DFT results

When the 12 O atoms (those within 4 Å of the defect) at an O vacancy (charge 0; the missing O was bonded to 1 In, 2 Ga and 1 Zn; nearest metals In at 1.2 Å, Ga at 1.7 Å, Ga at 2.3 Å, Zn at 2.6 Å and In at 3.6 Å) in amorphous InGaZnO4 cooled from the melt at 270 K/ps is calculated with DFT-r2SCAN (remark: not checked against measurements; a learned potential made the glass), the initial-state ⟨EB(defect) − EB(no defect)⟩ for the O 1s level of the same atoms is 0.19 eV.